{"formula": "Au_1 on Pd(111)", "xc": "RPBE", "remark": "the same calculation in r2SCAN+rVV10 missed its lab check on barriers; the slab's magnetism may be an artefact", "hopping diffusion barrier in the easiest direction [eV]": 0.110}
{"formula": "the gas-phase dissociative ionization e⁻ + In(C5Me5)Me → In(C5Me5) + CH3⁺ + 2 e⁻", "xc": "B2GP-PLYP-D3(BJ)//ωB97X-D3(BJ)", "remark": "not checked against measurements", "thermochemical threshold energy at 0 K [eV]": 9.98}
{"formula": "S-substituted β-Ga₂O₃ (C2/m, S on O sites, S/(S+O) = 5.56 at.%, 3.2×10²¹ cm⁻³)", "case": "periodic array of neutral dopants, site beside 3 Ga (1 of them tetrahedral), at the undoped r2SCAN lattice, no spin-orbit coupling", "xc": "r2SCAN", "remark": "not checked against measurements", "dopant scattering potential for electrons (rms matrix element times cell volume, between states 0.87 Å⁻¹ apart and 1.74 eV from the band edge) [eV Å³]": 12}
{"formula": "bare NiSi (010) substrate (Pnma axes, b < a, c)", "case": "Ti atom (bonded to 4 Cl, and to Si of the surface) of intact adsorbed TiCl4, θ = 0.89 nm⁻²", "xc": "RPBE ΔSCF on r²SCAN+rVV10 geometries", "remark": "not checked against measurements; the thin slab distorts; the surface is metastable, as it has a lower form; may be in another magnetic state; at best metastable, as a reacted form is lower; less sure for a transition metal in a compound", "core-level Ti 2p3/2 binding-energy shift (relative to Ti bonded to 4 Cl in gaseous TiCl4, after adding the adsorbate-free surface's work function) [eV]": -5.89}
{"formula": "aluminum interstitial in amorphous Ga₂O₃", "case": "EF at midgap", "xc": "r2SCAN", "remark": "not checked against measurements; a learned potential made the glass", "most stable charge state [e]": 3}
{"formula": "isolated He⁰–Sc⁰ atom pair", "case": "lowest state found, E(AB) − E(A) − E(B)", "xc": "scalar-relativistic PBE0", "remark": "not checked against measurements", "interaction energy (0.6 Å apart) [eV]": 78.79, "interaction energy (0.7 Å apart) [eV]": 50.88, "interaction energy (0.8 Å apart) [eV]": 34.16, "interaction energy (0.9 Å apart) [eV]": 23.21, "interaction energy (1 Å apart) [eV]": 15.68, "interaction energy (1.1 Å apart) [eV]": 10.47}
{"formula": "electron-induced dipolar dissociation of gaseous MgI(NH₂) into I⁻ and Mg(NH₂)⁺", "xc": "CCSD(T)//ωB97X-D3(BJ)", "remark": "not checked against measurements", "thermochemical threshold energy at 0 K [eV]": 7.63}
{"formula": "zinc blende Al0.67Sc0.33N with In on 8.33% of the cation sites", "case": "stress-free, one quasi-random Al28Sc16In4N48 cell", "xc": "r2SCAN", "remark": "not checked against measurements", "energy relative to the wurtzite phase [meV per formula unit]": 93.6}
{"formula": "MoSi2", "sg": "I4/mmm", "case": "Ni on Si's site, rich limits set by the pure elements or spontaneous vacancies, ignoring other compounds", "xc": "optB86b-vdW on r²SCAN geometries", "remark": "not checked against measurements; may not be converged with the cell's size", "solution energy (Mo-rich, Ni from bulk Ni) [eV]": 0.76, "solution energy (Si-rich, Ni from bulk Ni) [eV]": 1.45}
{"formula": "gas-phase ion-pair formation e⁻ + SiHEt3 → SiEt3⁺ + H⁻ + e⁻", "xc": "CCSD(T)//ωB97X-D3(BJ)", "remark": "not checked against measurements", "thermochemical threshold energy at 0 K [eV]": 9.33}
{"formula": "amorphous InGaZnO_x (In/Ga/Zn molar ratio 3/1/2)", "case": "O atom (bonded to 4 In at 2.05 to 2.56 Å), quenched structure 3, no defects", "xc": "r2SCAN", "remark": "such values missed their lab check; a learned potential made the glass", "quadrupole coupling C_Q of ¹⁷O [MHz]": -2.74, "field-gradient asymmetry η": 0.74}
{"formula": "electron-induced dipolar dissociation of gaseous CF₂ClCF₂Cl into F⁻ and CF₂ClCFCl⁺", "case": "parent molecule: 1,2-dichlorotetrafluoroethane", "xc": "ωB97M-V//ωB97X-D3(BJ)", "remark": "not checked against measurements", "thermochemical threshold energy at 0 K [eV]": 10.24}